Mn$_{2}$Zr$_{3}$Se$_{8}$ (manganese zirconium selenide) (space group C2/m); r2SCAN+rVV10; electron effective mass 0.49 m_e